Computed values

Compound & Case & Theory & Remark & Al 2p3/2 core-level shift with respect to the substrate line [eV] \\
\hline
non-crystalline Al$_{2}$O$_{3}$ carrying 7.2 OH per nm² of surface & surface Al atom (bonded to 5 O, and to N of the adsorbate; 1.9 Å below the adsorbate-free surface's top heavy atom) beside intact adsorbed EtNH2, areal coverage of 0.90 per square nanometer & HSE06 ΔSCF on r2SCAN+rVV10 geometries & one small patch, and a learned potential made the glass; the surface is metastable, as it has a lower form & 0.52 \\
AlN(10$\bar{1}$0) with coadsorbed NH$_{2}$ and H, one on each first-layer Al and N atom, respectively & Al atom (in C3H10AlN2O; bonded to O and N, and to 3 N of the surface) of the adsorbed product of the step N-AlMe(OiPr)* + N2H4 → N-Al(OiPr)(NHNH2)* + CH4 (earlier: AlMe2(OiPr) monomer binds at N-H and loses Me as CH4), areal coverage of 1.08 per square nanometer & HSE06 ΔSCF on r2SCAN+rVV10 geometries & its lab check passed, but had no case like this; the product may have lower forms & 0.24 \\